Calculated properties

Formula, Symmetry, Method, Result
Sc10Al3Sb3, P-62m, r2SCAN, aluminum electric field gradient (V_zz) 2.30 ×10²¹ V/m²; η_Q(Al) 0.35; Al quadrupolar coupling constant C_Q (absolute value) 8.17 MHz; position of the highest-frequency peak in the aluminum NQR spectrum 2.40 MHz; antimony electric field gradient (V_zz) 11.2 ×10²¹ V/m²; η_Q(Sb) 0.03
orthorhombic Al3Cu2Hf2NiSc, No. 38, r2SCAN, copper electric field gradient (V_zz) -3.57 ×10²¹ V/m²; η_Q(Cu) 0.48; Cu quadrupolar coupling constant C_Q (absolute value) 19.0 MHz; position of the highest-frequency peak in the copper NQR spectrum 9.84 MHz
monoclinic Ca8CuIn2, No. 12, r2SCAN, copper electric field gradient (V_zz) -0.72 ×10²¹ V/m²; η_Q(Cu) 0.63; Cu quadrupolar coupling constant C_Q (absolute value) 3.81 MHz; position of the highest-frequency peak in the copper NQR spectrum 2.03 MHz; indium electric field gradient (V_zz) -8.17 ×10²¹ V/m²; η_Q(In) 0.40
C2H4CdIN5, P21/c, r²SCAN+rVV10, cadmium electric field gradient (V_zz) 5.05 ×10²¹ V/m²; η_Q(Cd) 0.91; iodine electric field gradient (V_zz) 38.5 ×10²¹ V/m²; η_Q(I) 0.12; I quadrupolar coupling constant C_Q (absolute value) 641 MHz; position of the highest-frequency peak in the iodine NQR spectrum 192 MHz